First-principles data

[DFT-r2SCAN] GaN (P63mc), wurtzite structure, in shear on (11-20) along [0001], other stresses relaxed (remark: past the first instability in r2SCAN): min. Ga-N distance at max. stress (neighbors defined at zero strain) = 1.91 Å, max. Ga-N interatomic distance at max. stress (zero-strain neighbor list) = 2.11 Å